Calculations on Nb6TlIn (P-4m2) (2 + 2 superlattice) with r2SCAN meta-GGA yield a formation energy per atom of 0.04 eV/atom.

With HSE06 hybrid DFT, we obtain for a nanosheet of SnAt2 (bilayer, one layer rotated by 180°, At directly above Sn) an ionization energy of 5.72 eV.

With GGA-PBEsol, we obtain for ordered Cr2As0.5P0.5 (P4/nmm, #129) (2/2 superlattice) (remark: not the ground state) a density of electronic states g(E) within roughly 0.4 eV on either side of the Fermi level of 1.223 states/eV per atom, a spin polarization ratio near the Fermi energy of 45.02 %, a maximum atom-resolved spin moment of 2.001 μB, a spin-orbit-induced magnetic anisotropy energy (positive for an easy axis) of 0.000 meV atom⁻¹, an E_MCA/V (easy axis positive) of 0.005 MJ/m³ and an atomic orbital magnetic moment (most magnetic element) of -0.007 μB.

Calculations on TiPtIn (P63/mmc, #194) with HSE06 hybrid DFT yield a density of electronic states g(E) within roughly 0.4 eV on either side of the Fermi level of 0.428 states/eV per atom.

With SevenNet-0 (machine-learned potential), we obtain for Zr3Ru2Ir (P4/mmm, #123) a compression modulus of 185 GPa.

Calculations on Ti3MoCu2 (P4/mmm, #123) with PET-OMat-S (machine-learned potential) yield an elastic stiffness coefficient c44 of 37.97 GPa, an isotropic Poisson ratio (VRH) of 0.368, a polycrystalline longitudinal sound velocity of 5.215 km s⁻¹, an isotropic aggregate VS of 2.386 km s⁻¹ and a Debye temperature from elastic constants of 324.4 K.

Calculations on MgHf2 (R-3m, #166) with MS-B86bl yield a calculated energy band gap of 0.00 eV.

With LAK, we obtain for inverse Heusler Fe2CoSi (F-43m, #216) a density of electronic states g(E) within roughly 0.4 eV on either side of the Fermi level of 0.575 states/eV per atom, a spin polarization ratio near the Fermi energy of -34.23 % and a maximum atom-resolved spin moment of 2.841 μB.

Calculations on Ni2Al (I4/mcm) with HSE06 hybrid DFT yield a volume per atom of 11.9 Å³/atom.

Calculations on TaNbV2Cr2 (Imm2) (1 + 1 superlattice) with WC (remark: doubtful: it includes the strain energy of another functional's geometry) yield a formation energy per atom of -0.13 eV/atom.

With r2SCAN meta-GGA, we obtain for PtRhIn4 (P4/mmm, #123) (1/1 superlattice) a formation energy per atom of -0.50 eV/atom.

With HSE06 hybrid DFT, we obtain for Hf2ZrScNb4 (Cmm2, #35) (2/2 superlattice) a formation energy per atom of 0.14 eV/atom.

With WC, we obtain for Na2SrCaSb2 (P-4m2) (1 + 1 superlattice) a calculated energy band gap of 1.60 eV.

Calculations on TaSeS (R-3m, #166) (2/2 superlattice) with DFT-LDA yield a calculated energy band gap of 0.00 eV. Experimentally, TaSeS (1T, P-3m1) has a band gap of 0 eV (a metal, no gap).

With PBEsol+DMFT, we obtain for ordered Fe2Rb0.5K0.5Se2 (P4/mmm, #123) (1/1 superlattice) a largest paramagnetic-state d-shell local moment at long times of 2.631 μB and a largest instantaneous d-electron local moment of 2.824 μB.

Calculations on Y2CuInC (P4/mmm, #123) with MVS yield a density of electronic states g(E) within roughly 0.4 eV on either side of the Fermi level of 0.636 states/eV per atom.